| Formula | Symmetry | Functional | Remark | ΔE_mix vs. P-62m LiY3S3Se2 and P-62m LiY3S3Te2 [meV atom⁻¹] |
|---|---|---|---|---|
| LiY3S3TeSe | P-6 | HSE06 | doubtful: it includes the strain energy of another functional's geometry | -2.687 |